Simulation summary

[r2SCAN] InSc3O2 (Pmmn): volumetric mass density = 4.34 g/cm³, energy relative to competing phases = 74 meV per atom, energy of cohesion = 5.66 eV per atom, density of states at the Fermi level = 0.32 per eV per atom
[r2SCAN] InTiB (P-6m2): volumetric mass density = 6.47 g/cm³, energy of cohesion = 5.05 eV per atom, density of states at the Fermi level = 0.459 per eV per atom
[r2SCAN] Ni7Mn4Si6 (Im-3m): volumetric mass density = 6.43 g/cm³, energy relative to competing phases = 62 meV per atom, energy of cohesion = 4.78 eV per atom, density of states at the Fermi level = 0.31 per eV per atom
[r2SCAN] lanthanum beryllate (C2/c): volumetric mass density = 6.07 g/cm³, energy relative to competing phases = 10 meV per atom, energy of cohesion = 6.66 eV per atom [expt.: density = 6.061 g/cm³ (monoclinic, single crystal, X-ray density, X-ray diffraction)]
[r2SCAN] MgCa3O4 (Pm-3m): volumetric mass density = 3.37 g/cm³, energy relative to competing phases = 113 meV per atom, energy of cohesion = 5.46 eV per atom
[r2SCAN] Ag32TlLi7F40 (P1): volumetric mass density = 7.03 g/cm³, energy relative to competing phases = 28 meV per atom, energy of cohesion = 3.26 eV per atom
[r2SCAN] InZr16C8Te7 (P-6m2): volumetric mass density = 7.30 g/cm³, energy relative to competing phases = 24 meV per atom, energy of cohesion = 6.32 eV per atom, density of states at the Fermi level = 0.24 per eV per atom
[r2SCAN] Y3Cu6Sn5 (Immm): volumetric mass density = 7.64 g/cm³, energy relative to competing phases = 20 meV per atom, energy of cohesion = 4.13 eV per atom, density of states at the Fermi level = 0.26 per eV per atom
[r²SCAN+U] W12CuY11O48 (C2/m): volumetric mass density = 7.13 g/cm³, energy relative to competing phases = 106 meV per atom
[r2SCAN] CuAl (Pm-3m): volumetric mass density = 5.84 g/cm³, energy relative to competing phases = 69 meV per atom, energy of cohesion = 3.92 eV per atom, density of states at the Fermi level = 0.26 per eV per atom [expt.: CuAl (η, C2/m): density = 5.31 g/cm³]
[r2SCAN] full-Heusler GaNbRu2: volumetric mass density = 10.38 g/cm³, energy relative to competing phases = -202 meV per atom, energy of cohesion = 6.05 eV per atom, density of states at the Fermi level = 0.04 per eV per atom
[r2SCAN] RuLa2Si3 (Fmmm): volumetric mass density = 5.88 g/cm³, energy relative to competing phases = 85 meV per atom, energy of cohesion = 5.46 eV per atom, density of states at the Fermi level = 0.71 per eV per atom
[r²SCAN+U+rVV10] HfCoSm2O6 (P2_1/c): volumetric mass density = 8.43 g/cm³, energy relative to competing phases = -2 meV per atom
[r2SCAN] Cu2AgPS4 (Pmn2_1): volumetric mass density = 4.43 g/cm³, energy relative to competing phases = -2 meV per atom, energy of cohesion = 3.57 eV per atom
[r2SCAN] Pt5U4Ba (Cmcm): volumetric mass density = 14.06 g/cm³, energy relative to competing phases = 22 meV per atom, energy of cohesion = 6.06 eV per atom, density of states at the Fermi level = 1.12 per eV per atom
[HSEsol] CuP15 (P2_1): volumetric mass density = 2.42 g/cm³, energy relative to competing phases = 18 meV per atom
[r2SCAN] Zn2Na2O3 (P4_32_12): volumetric mass density = 4.21 g/cm³, energy relative to competing phases = -16 meV per atom, energy of cohesion = 3.53 eV per atom
[r²SCAN+rVV10] CuPtKC4 (Cmme): volumetric mass density = 4.90 g/cm³, energy of cohesion = 6.02 eV per atom, density of states at the Fermi level = 0.296 per eV per atom
[r2SCAN] La2YThN4 (R-3m): volumetric mass density = 7.86 g/cm³, energy relative to competing phases = 33 meV per atom, energy of cohesion = 6.34 eV per atom, density of states at the Fermi level = 0.21 per eV per atom
[r2SCAN] MoWHg2O8 (Pc): volumetric mass density = 7.95 g/cm³, energy relative to competing phases = 11 meV per atom, energy of cohesion = 4.74 eV per atom
[r²SCAN+rVV10] AgCdGaTe3 (Cm): volumetric mass density = 5.88 g/cm³, energy relative to competing phases = 22 meV per atom, energy of cohesion = 2.86 eV per atom
[r2SCAN] V4WMo3O22 (Cc): volumetric mass density = 4.35 g/cm³
[r²SCAN+rVV10] GaMgPSe (R3m): volumetric mass density = 3.69 g/cm³, energy relative to competing phases = 131 meV per atom, energy of cohesion = 3.64 eV per atom
[r2SCAN] Ga2Cu2TeS3 (C2): volumetric mass density = 4.95 g/cm³, energy relative to competing phases = 42 meV per atom, energy of cohesion = 3.64 eV per atom
[r²SCAN+rVV10] Al2In2PtPd7 (Pm): volumetric mass density = 11.06 g/cm³, energy relative to competing phases = 20 meV per atom, energy of cohesion = 4.87 eV per atom, density of states at the Fermi level = 0.40 per eV per atom
[r2SCAN] InKB2N2 (P6_3/mmc): volumetric mass density = 2.67 g/cm³, energy relative to competing phases = 22 meV per atom, energy of cohesion = 5.18 eV per atom, density of states at the Fermi level = 0.10 per eV per atom
[r²SCAN+rVV10] PbBaTeSe (P4mm): volumetric mass density = 6.24 g/cm³, energy relative to competing phases = 35 meV per atom, energy of cohesion = 4.04 eV per atom
[r2SCAN] Cu2La2Te3Se (P-1): volumetric mass density = 6.71 g/cm³, energy relative to competing phases = 22 meV per atom, energy of cohesion = 4.42 eV per atom
[r2SCAN] KZr3O2N2 (P-3m1): volumetric mass density = 5.92 g/cm³, energy relative to competing phases = 79 meV per atom, energy of cohesion = 6.45 eV per atom, density of states at the Fermi level = 0.25 per eV per atom
[r2SCAN] R-niobium pentoxide: volumetric mass density = 4.50 g/cm³, energy relative to competing phases = 8 meV per atom, energy of cohesion = 6.75 eV per atom [expt.: Nb2O5 (phase not stated): density = 4.55 g/cm³, cohesive energy = 6.85 eV per atom (atomization enthalpy at 298 K, from measured heats, thermochemical cycle)]
[r2SCAN] Ta9Na8N18 (C2/m): volumetric mass density = 7.95 g/cm³, energy relative to competing phases = 57 meV per atom, density of states at the Fermi level = 0.20 per eV per atom
[r2SCAN] Zn8Ag3Ca3 (Immm): volumetric mass density = 6.08 g/cm³, energy relative to competing phases = 12 meV per atom, energy of cohesion = 2.16 eV per atom, density of states at the Fermi level = 0.39 per eV per atom